La$_4$BiAsSe$_2$ (space group P2/m), neutral La-site vacancy (next to 1 As, 2 Bi and 3 Se), 32-atom host supercell; r2SCAN; mean outward relaxation of the nearest neighbours around the defect: 0.011 Å; displacement d$_{max}$ of the most displaced host atom: 0.154 Å
K$_2$AgCuF$_6$ (space group I4/mmm), neutral Cu self-interstitial, pure-element reservoirs, 30-atom supercell; optB88-vdW (remark: doubtful: it includes the strain energy of another functional's geometry); formation enthalpy: 1.2 eV
LiInSi$_2$O$_6$(001) slab (space group C2/c), slab thickness = 5.1 Å; PBEsol; surface formation energy: 1.3 J m⁻²
Hf4NbN5 (space group I4/m); PBEsol; lowest Γ-point phonon frequency excluding acoustic modes (imaginary reported as negative): 112.3 1/cm
coldwellite (Pd$_3$Ag$_2$S), neutral antisite Pd on the S sublattice, 24-atom host supercell; PBEsol; N(E) within ~0.4 eV of E$_F$: 0.421 states/eV per atom
MnPd$_6$Ni (space group P4/mmm), Cu on the Ni site, 1/4 substitution; r2SCAN; unit-cell edge length a: 3.862 Å; c-axis lattice parameter: 7.756 Å; ⟨d$_{NN}$⟩ (dopant site, 12-fold coordination): 2.726 Å; ΔV/V (per-atom volumes): 0.148 %
Zr$_6$Sn$_2$O (space group P4/mnc), Ti on the Zr site (13-fold site), 1/24 substitution; rev-vdW-DF2 (remark: doubtful: it includes the strain energy of another functional's geometry); ΔE$_{sub}$: 0.4 eV
Co$_2$AlSi$_2$(10$\bar{1}$0) slab (space group P$\bar{3}$m1), slab thickness = 10.1 Å; HSE06; N(E) within ~0.2 eV of E$_F$: 0.341 states/eV per atom
Ti2MoWGe4Si4 (space group C222); PET-OMAD-S (machine-learned potential); cell volume per atom: 14 Å3/atom
Sc$_2$AgGa (space group P4/mmm), neutral antisite Ag on the Ga sublattice, pure-element reservoirs, 32-atom supercell; HSE06 (remark: doubtful: it includes the strain energy of another functional's geometry); formation enthalpy: 0.8 eV
Ta13Nb3 (space group Amm2); HSEsol; N(E) within ~0.4 eV of E$_F$: 1.093 states/eV per atom
VPd$_4$Cu$_3$ (space group Pmma), neutral antisite Pd on the vanadium sublattice, pure-element reservoirs, 32-atom supercell; PBEsol (remark: doubtful: the cells may be in different spin or electronic states, so their differences needn't come from the stated change); formation enthalpy: 0.2 eV
CsCuCdS$_2$ (space group Cmme); r2SCAN; cell volume per atom: 27 Å3/atom
NbRh (space group P2/m); HSE12s; N(E) within ~0.4 eV of E$_F$: 0.761 states/eV per atom
BiSb$_2$GaTe$_6$ (space group P1), two-dimensional crystal, 2-layer-thick film; r²SCAN+rVV10 (remark: doubtful); E$_{vac}$ − E$_{VBM}$: 5.3 eV
Cs2RbK2CuSb2 (space group No. 166), neutral missing rubidium atom (VRb), 32-atom cell; revPBE0; net magnetic moment of the simulation cell (spin only): 1 μ_B; largest on-site spin moment: 0.075 μ_B